crystal & system & functional & remark & reverse barrier [eV] \\
\hline
OH-terminated SiO2(101) (α-cristobalite, single silanols, 4.9 OH nm⁻²) & etch step (*O)3SnF + HF(g) → (*O)2SnF2···*OH (HF adding across the Sn-O back bond; Sn in place of the reacting Si atom), 1.63 nm² surface cell & HSE06-D3(BJ)//r2SCAN+rVV10 & r2SCAN+rVV10 missed its lab check on barriers; the product has a lower form & 0.51 \\